Simulation summary

| Crystal | System | Method | Remark | Anion vertical detachment energy (the anion is in loosely held pieces) [eV] |
|---|---|---|---|---|
| gaseous BMe2(NH3) | name: amminedimethylboron | PBE0-D3(BJ)//ωB97X-D3(BJ) | not checked against measurements; the ion is at best metastable | 0.48 |